Computed values

- Y4AgAl3, (110) film, thickness ≈ 10 Å: HSE06 work function 3.33 eV
- L21 ScAu2Al, (110) surface, 11.5 Å thin film: HSE06 work function 4.02 eV
- Mg3Pt12Bi in P4/mmm, Ni replacing Pt (Ni_Pt) (site 3 of 5), 1 out of 24: r2SCAN substitution energy 0.44 eV
- Sr2NiCuP2 in P-6m2: PET-OMat-S (machine-learned potential) lowest optical phonon at the zone centre (negative if imaginary) 92.33 cm⁻¹